DFT results

With DFT (r2SCAN), we obtain for a Zn atom (bonded to 4 O; 3.11 Å from the defect) at an O vacancy (charge +2; the missing O was bonded to 1 Ga and 2 Zn; nearest metals Zn at 2.2 Å, Ga at 2.3 Å, Zn at 2.5 Å, Zn at 3.1 Å and Ga at 3.7 Å) in a-InGaZnO4 (low density, 5.53 g/cc) (remark: not checked against measurements; a learned potential made the glass; without the cell's charged background, about 0.2 eV higher per unit of positive charge; with the core hole its sign may differ) an initial-state chemical shift of the Zn 1s binding energy from its mean in the defect-free film of -0.47 eV and a Zn 1s binding energy shift in the initial-state approximation, relative to the same atom without the defect of -0.07 eV. Calculations on a Zn atom (bonded to 4 O; 2.86 Å from the defect) at interstitial H (charge +1; as a hydroxyl; nearest metals Zn at 2.4 Å, Zn at 2.4 Å, Zn at 2.5 Å, Zn at 2.9 Å and Zn at 2.9 Å) in amorphous In-Zn-O with In:Zn = 1:3 with DFT (r2SCAN) (remark: not checked against measurements; a learned potential made the glass; without the cell's charged background, about 0.2 eV higher per unit of positive charge; with the core hole its sign may differ) yield an initial-state chemical shift of the Zn 1s binding energy from its mean in the defect-free film of 0.50 eV and a Zn 1s binding energy shift in the initial-state approximation, relative to the same atom without the defect of 0.11 eV. Calculations on a Zn atom (neighbours O at 1.95, 1.96 and 1.99 Å; H at 1.67 Å; nearest metal Zn at 2.79 Å; 1.67 Å from the defect) at interstitial H (charge -1; as H on metal; nearest metals Zn at 1.7 Å, Zn at 1.8 Å, Zn at 2.2 Å, Zn at 2.7 Å and Zn at 2.9 Å) in amorphous In-Ga-Zn-O (In:Ga:Zn = 1:1:4) with DFT (r2SCAN) (remark: not checked against measurements; a learned potential made the glass; usually not the lowest form at this charge; without the cell's charged background, about 0.2 eV higher per unit of positive charge; with the core hole its sign may differ) yield an initial-state chemical shift of the Zn 1s binding energy from its mean in the defect-free film of 0.58 eV and a Zn 1s binding energy shift in the initial-state approximation, relative to the same atom without the defect of 0.77 eV. With DFT (r2SCAN), we obtain for a Zn atom (bonded to 4 O; 3.84 Å from the defect) at an O vacancy (charge 0; the missing O was bonded to 1 In, 1 Ga and 2 Zn; nearest metals Ga at 1.7 Å, In at 1.9 Å, Zn at 2.4 Å, Zn at 2.9 Å and Zn at 2.9 Å) in amorphous In-Ga-Zn-O (In:Ga:Zn = 3:1:2) (remark: not checked against measurements; a learned potential made the glass; includes a lasting rearrangement of the glass; with the core hole its sign may differ) an initial-state chemical shift of the Zn 1s binding energy from its mean in the defect-free film of 0.32 eV and a Zn 1s binding energy shift in the initial-state approximation, relative to the same atom without the defect of 0.02 eV. Calculations on a Zn atom (bonded to 4 O; 2.54 Å from the defect) at an O vacancy holding two H (charge +2; as one H on metal and a hydroxyl; the missing O was bonded to 3 In and 1 Zn; nearest metals Zn at 1.9 Å, In at 2.2 Å, In at 2.2 Å, In at 2.7 Å and Zn at 3.3 Å) in amorphous In-Zn-O with In:Zn = 1:1 with DFT (r2SCAN) (remark: not checked against measurements; a learned potential made the glass; the structure isn't a minimum in HSE06; without the cell's charged background, about 0.2 eV higher per unit of positive charge; with the core hole its sign may differ) yield an initial-state chemical shift of the Zn 1s binding energy from its mean in the defect-free film of -0.15 eV and a Zn 1s binding energy shift in the initial-state approximation, relative to the same atom without the defect of 0.11 eV. With DFT (r2SCAN), we obtain for a Zn atom (bonded to 4 O and 1 H; to 4 O without the defect; 1.78 Å from the defect) at an O vacancy holding two H (charge 0; as two H on metals; the missing O was bonded to 1 In and 3 Zn; nearest metals Zn at 2.0 Å, Zn at 2.1 Å, In at 2.4 Å, Zn at 2.6 Å and Zn at 2.6 Å) in amorphous In-Zn-O with In:Zn = 1:5 (remark: not checked against measurements; a learned potential made the glass; with the core hole its sign may differ) an initial-state chemical shift of the Zn 1s binding energy from its mean in the defect-free film of 0.36 eV and a Zn 1s binding energy shift in the initial-state approximation, relative to the same atom without the defect of -0.23 eV. With DFT (r2SCAN), we obtain for a Zn atom (bonded to 4 O; 3.76 Å from the defect) at interstitial H (charge -1; as a hydroxyl; nearest metals Ga at 2.5 Å, In at 2.7 Å, Ga at 2.8 Å, In at 3.0 Å and Zn at 3.1 Å) in amorphous In-Ga-Zn oxide (In:Ga:Zn = 1:1:2) (remark: not checked against measurements; a learned potential made the glass; the structure isn't a minimum in HSE06; metals trap two of the electrons, and in HSE06 such forms are almost never as stable as charge +1; includes a lasting rearrangement of the glass; without the cell's charged background, about 0.2 eV higher per unit of positive charge; with the core hole its sign may differ) an initial-state chemical shift of the Zn 1s binding energy from its mean in the defect-free film of -0.37 eV and a Zn 1s binding energy shift in the initial-state approximation, relative to the same atom without the defect of -0.07 eV. Calculations on a Zn atom (bonded to 4 O; 3.70 Å from the defect) at an O vacancy holding two H (charge +2; as one H on metal and a hydroxyl; the missing O was bonded to 2 Ga and 1 Zn; nearest metals Ga at 1.4 Å, Zn at 1.9 Å, Ga at 2.3 Å, Zn at 3.6 Å and Zn at 3.6 Å) in amorphous Ga-Zn-O with Ga:Zn = 1:5 with DFT (r2SCAN) (remark: not checked against measurements; a learned potential made the glass; includes a lasting rearrangement of the glass; without the cell's charged background, about 0.2 eV higher per unit of positive charge; with the core hole its sign may differ) yield an initial-state chemical shift of the Zn 1s binding energy from its mean in the defect-free film of 0.46 eV and a Zn 1s binding energy shift in the initial-state approximation, relative to the same atom without the defect of -0.14 eV.